Formula  Symmetry  Theory  Result
CoMnSrP$_2$  I$\bar{4}$m2, #119  DFT-r2SCAN  mean density of states in a window of roughly ±0.2 eV centred on E$_F$ 0.498 states/eV per atom; shear modulus (VRH average) 60.43 GPa; Young's modulus (Voigt–Reuss–Hill average) 150.1 GPa; C$_{11}$ 228.5 GPa; C$_{12}$ 62.10 GPa; C$_{13}$ 62.87 GPa
CdSrOTe  P6$_3$mc, #186  DFT-HSE06  C$_{13}$ 29.42 GPa; C$_{33}$ 63.57 GPa; C$_{44}$ 20.48 GPa; Voigt-Reuss-Hill Poisson ratio ν$_{VRH}$ 0.301; longitudinal sound velocity v$_l$ (polycrystalline) 3.659 km/s; shear sound speed (polycrystalline) 1.953 km/s